At the rVV10 level, a sheet of ZrTe3 (P21/m) (3 layers) (remark: doubtful) shows a cleavage energy Ecl of 0.35 J/m2. According to DFT (r2SCAN), a (100)-oriented Ni3CoFe2 surface (Cmmm) (6.9 Å thin film) (remark: doubtful) has a spin polarization ratio near the Fermi energy of -70.85 %.